Computed values

Within r2SCAN, PdAuAg(100) surface in C2 (4.6 Å film) is found to have a surface energy σ of 1.16 J/m2.
The (010) surface of Hg3S2Te in Cc (19.4 Å film) was studied in MS-PBEl (remark: doubtful: it includes the strain energy of another functional's geometry), where its surface energy σ equals 0.06 J/m2.
Within SevenNet-l3i5+D3(BJ) (machine-learned potential), BaSnO3(11-20) surface in R-3 (8.5 Å film) is found to have a surface energy σ of 0.85 J/m2.
CaIr2O6(11-20) surface in P-31m (7.9 Å film) was studied in PBEsol (remark: doubtful), where its surface energy σ equals 1.28 J/m2.
Within PBEsol, Mn5Rh(10-10) surface in P-62m (15.1 Å film) (remark: doubtful: the cells may be in different spin or electronic states, so their differences needn't come from the stated change) is found to have a surface energy σ of 3.56 J/m2.
ordered LiMg0.5Zn0.5N(11-20) surface in R3m (5.2 Å film) was studied in PBEsol, where its surface energy σ equals 1.34 J/m2.
The (0001) surface of Mg2In7 in P-31m (14.6 Å film) was studied in WC (remark: doubtful: it includes the strain energy of another functional's geometry), where its surface energy σ equals 0.61 J/m2.
The (100) surface of TaNiP in Pnma (9.1 Å film) was studied in HISS (remark: doubtful: it includes the strain energy of another functional's geometry), where its surface energy σ equals 2.87 J/m2.
Within HISS, the (110) surface of Ca3Zn2Si4 in C2/m (7.7 Å film) (remark: doubtful: it includes the strain energy of another functional's geometry) is found to have a surface energy σ of 0.98 J/m2.
Within PBEsol, the (010) surface of CoCu2Al in C2/m (4.0 Å film) (remark: doubtful) is found to have a surface energy σ of 2.19 J/m2.
YCu3P2(11-20) surface in P-3m1 (5.9 Å film) was studied in PET-OMat-S (machine-learned potential), where its surface energy σ equals 1.00 J/m2.
Within PBEsol, YAuAgAl(110) surface in F-43m (7.1 Å film) is found to have a surface energy σ of 1.13 J/m2.